DFT results

substitutional nitrogen at the O site in the 180° polarization domain wall lying on (010) in Pca2_1 Hf0.5Zr0.5O2, with the tetragonal pattern kept and the polar layers in register, cations ordered in planes that alternate along c, at +1% biaxial strain across the polar axis, charge -1, defect at (0.25, 0.75, 0.25) of the non-polar parent's cell, 3-fold O site, one defect per 53 Å² of wall, wall moving with oxygen staying in its cation tetrahedron | r2SCAN+rVV10 (remark: not checked against measurements; the wall slides freely from some places; uncorrected for its images' field, which can attract the wall) | overall DW propagation barrier across the defect site (easier direction) 0.331 eV | ΔE_barrier for the DW to pass the defect, overall, harder direction 0.342 eV
substitutional Al on the Hf site with a paired O vacancy at the 180° domain boundary on the (010) plane in polar Pca2₁ HfO2, wall: locally Pbca with tetragonal pattern reversed and polar layers in register, charge: +1, defect positions: (0, 0, 0) and (-0.25, -0.25, 0.25) in nonpolar parent cell, site: O (CN 3), wall area per complex: 53 Å², wall motion: O crosses cation plane | HSE06 on r2SCAN+rVV10 geometries (remark: not checked against measurements; the wall slides freely from some places; a lower path may be missing; uncorrected for its images' field, which can attract the wall) | overall DW propagation barrier across the defect site (easier direction) 1.144 eV | ΔE_barrier for the DW to pass the defect, overall, harder direction 1.145 eV
Mg in place of Al paired with Hf in place of Al at the 180° domain wall on (11-20) in wurtzite AlN, the armchair inversion boundary, charge 0, defect at (0.333, 0.667, 0) and (-0.667, -0.333, 0) of the non-polar parent's cell, one defect per 107 Å² of wall, wall moving held flat | r2SCAN+rVV10 (remark: not checked against measurements) | overall DW propagation barrier across the defect site (easier direction) 2.120 eV | ΔE_barrier for the DW to pass the defect, overall, harder direction 2.120 eV | activation energy for motion of an equal area of pristine domain wall 2.042 eV
substitutional lanthanum at the Hf site in the 180° polarization domain wall lying on (100) in Pca2_1 Hf0.5Zr0.5O2, with the tetragonal pattern reversed and the polar layers in register, cations ordered in planes that alternate along c, charge -1, defect at (0, 0, 0) of the non-polar parent's cell, one defect per 51 Å² of wall, wall moving with oxygen crossing the cation plane | r2SCAN+rVV10 (remark: not checked against measurements; the wall slides freely from some places; uncorrected for its images' field, which can attract the wall) | overall DW propagation barrier across the defect site (easier direction) 0.493 eV | ΔE_barrier for the DW to pass the defect, overall, harder direction 0.561 eV